Simulation summary

When tetragonal ZrRuNiSi2 (100) [I-4m2] (5.8 Å thick film) is calculated with GGA-PBE, the DOS near E_F (about ±0.2 eV) is 0.788 states/eV per atom.
We ran DFT-LDA on costibite cobalt antimony sulfide (100) [Pmn21] (9.0 Å thick film) and found that its DOS near E_F (about ±0.2 eV) is 0.705 states/eV per atom.
We ran r2SCAN+D4 on monoclinic Bi2Sb6SeS5Te6 [Pm] (remark: doubtful: it includes the strain energy of another functional's geometry) and found that its enthalpy of mixing ΔH_mix from the R3m end members BiSb3Se3Te3 and BiSb3S3Te3 is -0.293 meV per atom.
We ran r²SCAN on monoclinic VW4Ge3Si7 [Cm] and found that its DOS near E_F (about ±0.4 eV) is 0.226 states/eV per atom.
We ran DFT-LDA on a sheet of Zr2S2SeTe [Pm] (2 layers) (remark: doubtful) and found that its DOS near E_F (about ±0.2 eV) is 0.142 states/eV per atom.
We ran GGA-PBE on Al at the Si position (Al_Si) (site 3 of 15) in monoclinic GeSi15 [Cm] (1 out of 45) (remark: doubtful: it includes the strain energy of another functional's geometry) and found that its substitutional energy is 0.53 eV.
We ran AM05 on Au at the Rh position (Au_Rh) in tetragonal Zr2Rh [I4/mcm] (1 out of 8) (remark: doubtful: it includes the strain energy of another functional's geometry) and found that its substitutional energy is 0.37 eV.
We ran B3LYP on a neutral Sc vacancy (V_Sc) in hexagonal ScInO3 [P63/mmc] (30-atom supercell) and found that its calculated max. energy gap near E_F is 1.955 eV, its calculated occupied-unoccupied gap is 0.000 eV, its total spin moment m_s of the cell is 3 μ_B and its largest local magnetic moment (spin contribution) is 0.562 μ_B.
We ran PBE+D3(BJ) on a sheet of Hf2ZrS6 [C2/m] (2 layers) and found that its cleavage energy E_cl is 0.41 J/m².
When rhombohedral Ga3P3H2 [R3m] is calculated with PBE+D3(BJ), the directionally averaged hole effective mass (harmonic mean) is 0.320 mₑ, the G_Hill is 33.19 GPa, the VRH-averaged elastic modulus E is 77.51 GPa, the C11 is 128.9 GPa and the C12 is 39.35 GPa.
When a neutral N vacancy (V_N) in trigonal Zr3CN2 [P-3m1] (24-atom supercell, referenced to the pure elements) is calculated with GGA-PBE, the energy of formation is 3.13 eV.
We ran DFT-LDA on rhombohedral Ca2PI (11-20) [R-3m] (17.2 Å thick film) (remark: doubtful: it includes the strain energy of another functional's geometry) and found that its surface energy γ is 0.82 J/m².
We ran r²SCAN on neutral As on the Ga site (As_Ga) (site 3 of 5) in triclinic In2Ga5As7 [P1] (28-atom supercell) (remark: doubtful) and found that its total spin moment m_s of the cell is 0.072 μ_B.
We ran PBE+D3(BJ) on a sheet of YTe3 [Cmcm] (1 layer) and found that its mean nearest-neighbour distance is 3.096 Å, its thickness excluding van der Waals radii is 9.039 Å and its a-axis length is 4.290 Å.
When orthorhombic TaW3Mo [Fmm2] is calculated with PET-OMat-S (machine-learned potential), the ΔE_f is -0.05 eV atom⁻¹.
We ran LAK on rhombohedral AlGaO3 (11-20) [R3c] (9.8 Å thick film) and found that its E_vac − E_CBM is 4.54 eV.
When a neutral As vacancy (V_As) (next to 1 Al and 3 Ga) in trigonal GaAlAs2 [P3m1] (32-atom simulation cell, +2.4% equibiaxial strain parallel to (0001)) is calculated with HSE, the calculated occupied-unoccupied gap is 0.000 eV.
When Y substituting for Ca (4-fold site) in Ca2Sn [Pnma] (1 in 16) is calculated with revPBE, the substitutional energy is 0.33 eV.
We ran MACE-MPA-0 (machine-learned potential) on Fe2P-type Pt2Ge (10-10) (11.8 Å thick film) and found that its surface energy γ is 1.22 J/m².
We ran PBE+rVV10L on Ta2Ti2PN3 [I4/mmm] (remark: doubtful: it includes the strain energy of another functional's geometry) and found that its ΔE_f is -0.98 eV atom⁻¹.
When a (110) film of PtCdPb (about 9 Å thick) is calculated with GGA-PBE, the DOS near E_F (about ±0.2 eV) is 0.466 states/eV per atom.
We ran r²SCAN on Al at the Si position (Al_Si) (next to 3 Nb, 9 Si and 2 Ta) in orthorhombic Ta2NbSi6 [C222] (16.7% Al-doped) and found that its a-axis length is 4.801 Å, its lattice constant b is 8.328 Å, its c is 6.646 Å, its ⟨d⟩ from the doped site to its 14 NNs is 2.871 Å and its relative change in volume per atom is 2.046 %.
We ran GGA-PBEsol on a (10-10) film of Ag (about 7 Å thick, with In for the outermost Ag) (remark: doubtful) and found that its DOS near E_F (about ±0.2 eV) is 0.297 states/eV per atom.
We ran SevenNet-0 (machine-learned potential) on a free-standing 2D crystal of Ge2TeS and found that its ΔE_f is -0.12 eV atom⁻¹.